Computed values

r2SCAN predicts that GaIn3La12 in P4/mmm has a heat of formation of -0.36 eV/atom.
r2SCAN predicts that Cl6CuHgLi2 in P1 has a heat of formation of -1.25 eV/atom.
r2SCAN+rVV10 gives CdCeNa2Se4 in P2/m a heat of formation of -1.40 eV/atom.
r2SCAN gives CaAg3In3 in Pmmn a heat of formation of -0.24 eV/atom.
r2SCAN+U predicts that CrEu2O3 in Immm has a heat of formation of -2.78 eV/atom.
r2SCAN predicts that Ti3CrRh2 in P4/mmm has a heat of formation of -0.58 eV/atom.
r2SCAN+rVV10 predicts that Ba5H2O6 in P-3m1 has a heat of formation of -2.46 eV/atom.
r2SCAN+rVV10 predicts that C7H11ClCuN2O in P-1 has a heat of formation of -0.20 eV/atom.
r2SCAN gives GeMnPu in P6_3/mmc a heat of formation of -0.55 eV/atom.
r2SCAN predicts that Ag4BaF12 in Im-3m has a heat of formation of -1.77 eV/atom.
r2SCAN predicts that AuCaPdSi2 in I-4m2 has a heat of formation of -0.66 eV/atom.
r2SCAN+rVV10 predicts that BrCl6HTc in P1 has a heat of formation of -0.71 eV/atom.